First-principles data

According to r2SCAN+rVV10, the reaction Si3H8(g) + H* → Si2H5* + SiH4(g) (exchange with a surface group; the molecule's Si atom gives one of its own H atoms to the leaving group, and takes the surface's) at a surface Ge atom on hydrogen-passivated germanium (001) surface with 2×1 periodicity (2.56 nm² supercell) has a length of the new Si-Ge bond in the product of 2.39 Å and a length of the new Si-H bond in the product of 1.49 Å.